Calculated properties

| Formula | Symmetry | System | Functional | Result |
|---|---|---|---|---|
| Pd4AuZn5 | No. 123 | - | r2SCAN | a 2.898 angstrom; c-axis lattice parameter 17.01 angstrom; density 11.04 g/cc; average nearest-neighbor distance ⟨dNN⟩ 2.649 angstrom; shortest interatomic distance d_min 2.634 angstrom |
| CoPt2Ni | R-3m | (11-20) surface, 5.3 Å film | PBEsol | magnetic moment 0.88 μB per atom |